Computed values

Formula	Symmetry	Case	Method	Remark	Result
Ta2Au2In	I4/mmm, tetragonal	-	LDA (VWN)	-	mean density of states in a window of roughly ±0.2 eV centred on E_F 0.866 states/eV per atom
AgLiAl2Se4	I-4, tetragonal	-	DFT-PBEsol	-	static relative permittivity 8.4
ReFeB2	Amm2, orthorhombic	keeping the MnFeB2 lattice	DFT-r2SCAN	without LO-TO splitting	ω_max(Γ) 848 1/cm
TaPt2	I4/mmm, tetragonal	-	MACE-MPA-0 (machine-learned potential)	-	maximum zone-centre vibrational frequency of the computational cell 167.8 1/cm